{"compound": "monoclinic HfO2", "space_group": "P2_1/c", "system": "W substituting for Hf, net magnetization 2 μB (q = -2), 1 μB (q = -3), metastable geometry for q = -3", "method": "DD-r2SCAN", "remark": "one charge is never the lowest (negative U); the same atoms are lower as another defect; such barriers missed their lab check, and real ones can be far lower", "classical electron capture barrier at charge -2 from the configuration coordinate diagram [eV]": 0.14}